Calculated properties

[DD-r2SCANH] Cd5B3O9Cl in Cm: theoretical width of the largest electronic gap close to EF = 4.914 eV, theoretical ε(lowest unoccupied) − ε(highest occupied) = 4.914 eV
[DSH] AlGa3PAs3 in Pmm2, #25, neutral P on the Al site (PAl), 32-atom supercell: theoretical width of the largest electronic gap close to EF = 0.765 eV, theoretical ε(lowest unoccupied) − ε(highest occupied) = 0.765 eV
[DFT (PBEsol)] Cs2GeI4 in I4/mmm, neutral I-on-Ge antisite, 35-atom cell: theoretical width of the largest electronic gap close to EF = 1.520 eV, theoretical ε(lowest unoccupied) − ε(highest occupied) = 0.000 eV
[hybrid DFT (HSE06)] CuZnP2O7 in C2 (remark: doubtful): theoretical width of the largest electronic gap close to EF = 3.524 eV
[hybrid DFT (HSE06)] Zn2HgTe3 in Cm, #8: theoretical width of the largest electronic gap close to EF = 1.304 eV, theoretical ε(lowest unoccupied) − ε(highest occupied) = 1.304 eV
[DD-r2SCANH] Cs5HBr4 in Fmmm, #69, S atom occupying a Br lattice site (SBr) (site 2 of 2), substitution level 1/12 (remark: doubtful: the cells may differ in a second way, such as a distortion that only some of them made, so their differences needn't come from the stated change): theoretical width of the largest electronic gap close to EF = 2.367 eV
[hybrid DFT (HSE06)] Al2Ga3P3Sb2 in Cm, #8: theoretical width of the largest electronic gap close to EF = 0.974 eV, theoretical ε(lowest unoccupied) − ε(highest occupied) = 0.974 eV
[hybrid DFT (HSE06)] CaB2GeO6 in R-3, Ga substituting for Ge, 1 in 4: theoretical width of the largest electronic gap close to EF = 6.270 eV, theoretical ε(lowest unoccupied) − ε(highest occupied) = 0.000 eV, total magnetic moment per cell = 1 μ_B, maximum local spin moment = 0.091 μ_B
[DFT (LDA)] PbMgSe2 in P-1, #2, neutral Se vacancy (VSe) (next to 3 Mg and 3 Pb), 32-atom supercell: theoretical width of the largest electronic gap close to EF = 0.277 eV, theoretical ε(lowest unoccupied) − ε(highest occupied) = 0.045 eV
[hybrid DFT (HSE06)] Ga8N7P in Cm, neutral Ga vacancy (site 5 of 6), 32-atom cell (remark: doubtful: the moment doesn't fit the electron count, so bands are partly filled on this k-mesh): theoretical width of the largest electronic gap close to EF = 0.954 eV, theoretical ε(lowest unoccupied) − ε(highest occupied) = 0.000 eV, total magnetic moment per cell = 1.222 μ_B, maximum local spin moment = 0.538 μ_B
[hybrid DFT (HSE06)] AlIn2P3 in P21, #4: theoretical width of the largest electronic gap close to EF = 2.147 eV, theoretical ε(lowest unoccupied) − ε(highest occupied) = 2.147 eV
[hybrid DFT (HSE06)] Cu2BeSiSe4 in I-42m, #121, As atom occupying a Se lattice site (AsSe), x_As = 12.5%: theoretical width of the largest electronic gap close to EF = 0.893 eV, theoretical ε(lowest unoccupied) − ε(highest occupied) = 0.000 eV